Calculated properties

crystal, symmetry, system, theory, remark, result
AlCo2Cr, "Fm-3m, cubic", "biaxial ε∥ = +2.4%, (001) plane", DFT (PBEsol), -, density of electronic states g(E) within roughly 0.2 eV on either side of the Fermi level 0.973 states/eV per atom; ⟨vF⟩ 1.278 10⁵ m/s; spin polarization P close to the Fermi level 98.99 %; maximum spin magnetic moment on a single atom 1.553 Bohr magnetons; average in-plane stress (σxx + σyy)/2 (tensile > 0) 5.344 GPa
Ga3Se2S, -, two-dimensional structure, HSE06@PBE, -, ionization energy 6.4 eV
Ni2Co2GeSi3, "Pm, monoclinic", "biaxial ε∥ = -3%, (100) plane", DFT (PBEsol), -, cell volume per atom 12 A^3/atom
AgSe3, P4/mmm, -, PBE+D3(BJ), -, ΔHf 0.1 eV/atom
GeSi3, "P-4m2, tetragonal", "biaxial ε∥ = +3%, (100) plane", Tersoff (force field), -, strain energy 21.25 meV/atom; average in-plane stress (σxx + σyy)/2 (tensile > 0) 5.261 GPa
InCuAg2, "P3m1, trigonal", "biaxial ε∥ = -0.75%, (0001) plane", rev-vdW-DF2, "doubtful: the k-mesh, or the interpolation on it, may be too coarse", density of electronic states g(E) within roughly 0.2 eV on either side of the Fermi level 0.296 states/eV per atom
TlYOSe, "Pmm2, orthorhombic", -, DFT (PBE), -, effective mass of electrons 0.45 mₑ
Sn2GeSi, "I2_12_12_1, orthorhombic", -, revPBE, -, ΔHf 0.1 eV/atom